DFT results

Task: estimate the r2SCAN shifted to the HSE06 gap result for Ca3Al2N4 [#52].
Answer: direct absorption edge (α = 1 μm⁻¹) 4.03 eV, calculated onset energy in excess of the band gap Eg 0.40 eV, direct absorption edge (α = 10 μm⁻¹) 4.43 eV, linear absorption coefficient (direct transitions, 589 nm) 0.00 per μm and ideal PCE at 0.5 μm absorber thickness (direct transitions only) 0.0 %

Task: estimate the r2SCAN+rVV10 shifted to the HSE06 gap result for C2H7BF4N4O [#14].
Answer: direct absorption edge (α = 1 μm⁻¹) 6.64 eV, calculated onset energy in excess of the band gap Eg 0.02 eV, direct absorption edge (α = 10 μm⁻¹) 6.64 eV, linear absorption coefficient (direct transitions, 589 nm) 0.00 per μm and ideal PCE at 0.5 μm absorber thickness (direct transitions only) 0.0 %

Task: estimate the r2SCAN shifted to the HSE06 gap result for CsCrH4 [#12].
Answer: direct absorption edge (α = 1 μm⁻¹) 2.83 eV, calculated onset energy in excess of the band gap Eg 0.20 eV, direct absorption edge (α = 10 μm⁻¹) 2.88 eV, linear absorption coefficient (direct transitions, 589 nm) 0.00 per μm and ideal PCE at 0.5 μm absorber thickness (direct transitions only) 6.2 %

Task: estimate the r2SCAN shifted to the HSE06 gap result for LiSrBS3 [Pnma].
Answer: direct absorption edge (α = 1 μm⁻¹) 3.74 eV, calculated onset energy in excess of the band gap Eg 0.33 eV, direct absorption edge (α = 10 μm⁻¹) 4.38 eV, linear absorption coefficient (direct transitions, 589 nm) 0.00 per μm and ideal PCE at 0.5 μm absorber thickness (direct transitions only) 0.6 %

Task: estimate the r2SCAN+rVV10 shifted to the HSE06 gap result for Na2(NH3)H2 [Cm].
Answer: direct absorption edge (α = 1 μm⁻¹) 4.83 eV, calculated onset energy in excess of the band gap Eg 0.58 eV, direct absorption edge (α = 10 μm⁻¹) 4.86 eV, linear absorption coefficient (direct transitions, 589 nm) 0.00 per μm and ideal PCE at 0.5 μm absorber thickness (direct transitions only) 0.0 %

Q: What does r2SCAN+U shifted to the HSE06 gap give for Ba2CrO4 [#14]?
A: The direct absorption edge (α = 1 μm⁻¹) is 3.64 eV, the calculated onset energy in excess of the band gap Eg is 0.21 eV, the direct absorption edge (α = 10 μm⁻¹) is 3.79 eV, the linear absorption coefficient (direct transitions, 589 nm) is 0.00 per μm and the ideal PCE at 0.5 μm absorber thickness (direct transitions only) is 0.8 %.

Q: What does r2SCAN+rVV10 shifted to the HSE06 gap give for C2H6Br2SSe [#14]?
A: The direct absorption edge (α = 1 μm⁻¹) is 3.37 eV, the calculated onset energy in excess of the band gap Eg is 0.07 eV, the direct absorption edge (α = 10 μm⁻¹) is 3.63 eV, the linear absorption coefficient (direct transitions, 589 nm) is 0.00 per μm and the ideal PCE at 0.5 μm absorber thickness (direct transitions only) is 1.9 %.

Task: estimate the r2SCAN+rVV10 shifted to the HSE06 gap result for La3MgGaSe7 [#173].
Answer: direct absorption edge (α = 1 μm⁻¹) 3.15 eV, calculated onset energy in excess of the band gap Eg 0.37 eV, direct absorption edge (α = 10 μm⁻¹) 3.42 eV, linear absorption coefficient (direct transitions, 589 nm) 0.00 per μm and ideal PCE at 0.5 μm absorber thickness (direct transitions only) 3.0 %

Task: estimate the r2SCAN+U shifted to the HSE06 gap result for NaMn(CO3)2 [P-1].
Answer: direct absorption edge (α = 1 μm⁻¹) 3.05 eV, calculated onset energy in excess of the band gap Eg 0.06 eV, direct absorption edge (α = 10 μm⁻¹) 3.64 eV, linear absorption coefficient (direct transitions, 589 nm) 0.00 per μm and ideal PCE at 0.5 μm absorber thickness (direct transitions only) 2.1 %

Task: estimate the r2SCAN shifted to the HSE06 gap result for PbV2O6 (lead metavanadate) [#62].
Answer: direct absorption edge (α = 1 μm⁻¹) 3.50 eV, calculated onset energy in excess of the band gap Eg 0.13 eV, direct absorption edge (α = 10 μm⁻¹) 3.60 eV, linear absorption coefficient (direct transitions, 589 nm) 0.00 per μm and ideal PCE at 0.5 μm absorber thickness (direct transitions only) 1.3 %

Task: estimate the r2SCAN shifted to the HSE06 gap result for Ba5Ru2O9Cl2 [#194].
Answer: direct absorption edge (α = 1 μm⁻¹) 2.90 eV, calculated onset energy in excess of the band gap Eg 0.08 eV, direct absorption edge (α = 10 μm⁻¹) 3.07 eV, linear absorption coefficient (direct transitions, 589 nm) 0.00 per μm and ideal PCE at 0.5 μm absorber thickness (direct transitions only) 4.8 %

Task: estimate the r2SCAN+rVV10 shifted to the HSE06 gap result for BiOF [Pnma].
Answer: direct absorption edge (α = 1 μm⁻¹) 4.67 eV, calculated onset energy in excess of the band gap Eg 0.09 eV, direct absorption edge (α = 10 μm⁻¹) 5.00 eV, linear absorption coefficient (direct transitions, 589 nm) 0.00 per μm and ideal PCE at 0.5 μm absorber thickness (direct transitions only) 0.0 %

Task: estimate the r2SCAN shifted to the HSE06 gap result for K2BaCe3O8 [#160].
Answer: direct absorption edge (α = 1 μm⁻¹) 4.30 eV, calculated onset energy in excess of the band gap Eg 0.15 eV, direct absorption edge (α = 10 μm⁻¹) 4.52 eV, linear absorption coefficient (direct transitions, 589 nm) 0.00 per μm and ideal PCE at 0.5 μm absorber thickness (direct transitions only) 0.0 %

Q: What does r2SCAN+U shifted to the HSE06 gap give for Li3Ni2F7 [Cmc21]?
A: The direct absorption edge (α = 1 μm⁻¹) is 6.51 eV, the calculated onset energy in excess of the band gap Eg is 0.15 eV, the direct absorption edge (α = 10 μm⁻¹) is 6.97 eV, the linear absorption coefficient (direct transitions, 589 nm) is 0.00 per μm and the ideal PCE at 0.5 μm absorber thickness (direct transitions only) is 0.0 %.

Q: What does r2SCAN+rVV10 shifted to the HSE06 gap give for Na4BeCl6 [#9]?
A: The direct absorption edge (α = 1 μm⁻¹) is 6.60 eV, the calculated onset energy in excess of the band gap Eg is 0.07 eV, the direct absorption edge (α = 10 μm⁻¹) is 7.39 eV, the linear absorption coefficient (direct transitions, 589 nm) is 0.00 per μm and the ideal PCE at 0.5 μm absorber thickness (direct transitions only) is 0.0 %.

Task: estimate the r2SCAN shifted to the HSE06 gap result for CsTlPbF4 [I4mm].
Answer: direct absorption edge (α = 1 μm⁻¹) 4.05 eV, calculated onset energy in excess of the band gap Eg 0.03 eV, direct absorption edge (α = 10 μm⁻¹) 4.82 eV, linear absorption coefficient (direct transitions, 589 nm) 0.00 per μm and ideal PCE at 0.5 μm absorber thickness (direct transitions only) 0.0 %

Task: estimate the r2SCAN+rVV10 shifted to the HSE06 gap result for Na2ReBr6 (sodium hexabromorhenate) [#148].
Answer: direct absorption edge (α = 1 μm⁻¹) 2.94 eV, calculated onset energy in excess of the band gap Eg 0.18 eV, direct absorption edge (α = 10 μm⁻¹) 3.12 eV, linear absorption coefficient (direct transitions, 589 nm) 0.00 per μm and ideal PCE at 0.5 μm absorber thickness (direct transitions only) 4.5 %

Q: What does r2SCAN+U shifted to the HSE06 gap give for SrCa2CoF8 [#10]?
A: The direct absorption edge (α = 1 μm⁻¹) is 6.72 eV, the calculated onset energy in excess of the band gap Eg is 0.86 eV, the direct absorption edge (α = 10 μm⁻¹) is 7.47 eV, the linear absorption coefficient (direct transitions, 589 nm) is 0.00 per μm and the ideal PCE at 0.5 μm absorber thickness (direct transitions only) is 0.0 %.

Q: What does r2SCAN+rVV10 shifted to the HSE06 gap give for PbScInCl6 [#149]?
A: The direct absorption edge (α = 1 μm⁻¹) is 3.89 eV, the calculated onset energy in excess of the band gap Eg is 0.08 eV, the direct absorption edge (α = 10 μm⁻¹) is 4.03 eV, the linear absorption coefficient (direct transitions, 589 nm) is 0.00 per μm and the ideal PCE at 0.5 μm absorber thickness (direct transitions only) is 0.1 %.

Q: What does r2SCAN+U+rVV10 shifted to the HSE06 gap give for K2MnSnBr6 [#148]?
A: The direct absorption edge (α = 1 μm⁻¹) is 3.43 eV, the calculated onset energy in excess of the band gap Eg is 0.18 eV, the direct absorption edge (α = 10 μm⁻¹) is 3.70 eV, the linear absorption coefficient (direct transitions, 589 nm) is 0.00 per μm and the ideal PCE at 0.5 μm absorber thickness (direct transitions only) is 1.5 %.

Task: estimate the r2SCAN+rVV10 shifted to the HSE06 gap result for Si2H6S [#60].
Answer: direct absorption edge (α = 1 μm⁻¹) 5.66 eV, calculated onset energy in excess of the band gap Eg 0.05 eV, direct absorption edge (α = 10 μm⁻¹) 5.88 eV, linear absorption coefficient (direct transitions, 589 nm) 0.00 per μm and ideal PCE at 0.5 μm absorber thickness (direct transitions only) 0.0 %

Q: What does r2SCAN shifted to the HSE06 gap give for CsGaH3 [#2]?
A: The direct absorption edge (α = 1 μm⁻¹) is 4.23 eV, the calculated onset energy in excess of the band gap Eg is 0.11 eV, the direct absorption edge (α = 10 μm⁻¹) is 4.67 eV, the linear absorption coefficient (direct transitions, 589 nm) is 0.00 per μm and the ideal PCE at 0.5 μm absorber thickness (direct transitions only) is 0.0 %.

Q: What does r2SCAN shifted to the HSE06 gap give for BaTmPuO6 [#163] (remark: 4f levels left out)?
A: The direct absorption edge (α = 1 μm⁻¹) is 3.29 eV, the calculated onset energy in excess of the band gap Eg is 0.09 eV, the direct absorption edge (α = 10 μm⁻¹) is 3.65 eV, the linear absorption coefficient (direct transitions, 589 nm) is 0.00 per μm and the ideal PCE at 0.5 μm absorber thickness (direct transitions only) is 2.3 %.

Task: estimate the r2SCAN shifted to the HSE06 gap result for Li3LuS3 [#148].
Answer: direct absorption edge (α = 1 μm⁻¹) 4.54 eV, calculated onset energy in excess of the band gap Eg 0.40 eV, direct absorption edge (α = 10 μm⁻¹) 4.83 eV, linear absorption coefficient (direct transitions, 589 nm) 0.00 per μm and ideal PCE at 0.5 μm absorber thickness (direct transitions only) 0.0 %